Simulation summary

TlBiSeTe in P-6m2 / r2SCAN / volume 32.9 Å³/atom
Ni2PdTiGe2 in P4mm / r2SCAN / magnetic moment 0.24 μB/atom
HgZn3MnZr in R3m, +2.4% axial strain in the [0001] direction / HSE06 / density of states within about 0.2 eV of the Fermi level 0.611 states/eV per atom / spin polarisation near the Fermi level -28.99 % / largest spin moment on one atom 4.150 μB
Hf4Ba5O13 in I4/mmm, -1% axial strain in the [001] direction / r2SCAN / mean transverse strain 0.210 %
TiK2Br4I2 in C2/m, at 1.5 GPa / r2SCAN / onset of strong absorption (10 per μm) 1.632 eV / reflectance at 589 nm 19.30 % / refractive index at 589 nm 2.076 / extinction coefficient at 589 nm 0.910 / refractive index at 193 nm 1.856 / extinction coefficient at 193 nm 0.315
In5N4P in R3m, +2% axial strain in the [11-20] direction / r2SCAN / density of states within about 0.2 eV of the Fermi level 0.062 states/eV per atom / energy relative to the unstrained cell 2.361 meV/atom / uniaxial stress, positive in tension 2.301 GPa
Rh2MnZr in P4/mmm / PBEsol / volume 15.2 Å³/atom
Ga2CuFe in P4/mmm, +1.2% axial strain in the [001] direction / PBEsol / lattice constant a 3.918 Å / lattice constant c 3.249 Å / density 8.617 g/cm³ / mean distance to the nearest neighbour 2.545 Å / shortest distance from Fe to its first shell of neighbours 2.545 Å / longest distance from Fe to its first shell of neighbours 2.771 Å